Simulation summary

[SCAN+rVV10] Sc4Pd2AuIn in R-3m (remark: doubtful: it includes the strain energy of another functional's geometry): formation energy = -0.93 eV per atom